Sc3Se [Pnma], La substituting for Sc (14-fold site), 1 in 24 by rev-vdW-DF2 (remark: doubtful: it includes the strain energy of another functional's geometry) → substitution energy 0.38 eV
CuSn2Sb3 [Cc, monoclinic], gallium at the tin position (GaSn) (site 2 of 2), 1 of 12 replaced by hybrid DFT (HSE06) → substitution energy -0.25 eV
Ti4Ir7Si6 [Im-3m, cubic], vanadium at the titanium position, 1 of 8 replaced by DFT-PBEsol → substitution energy 1.43 eV
Sc4Ru7Ge6 [Im-3m], Bi substituting for Ge, 1 in 12 by DFT (LDA) (remark: doubtful: it includes the strain energy of another functional's geometry) → substitution energy 1.48 eV